Calculations on a single Au adatom at a close-packed step of Pt(100) with transition-state theory on r2SCAN+rVV10 (remark: this method missed its lab check on barriers; the program warned about an electronic state; the prefactor is assumed, and may be tenfold off) yield a per-path rate constant for interlayer exchange down the step at 25 °C of 3.7e-09 s⁻¹, a per-path rate constant for interlayer exchange down the step at 100 °C of 5.4e-05 s⁻¹, a per-path rate constant for interlayer exchange down the step at 250 °C of 3.0 s⁻¹ and a per-path rate constant for interlayer exchange down the step at 400 °C of 1300 s⁻¹.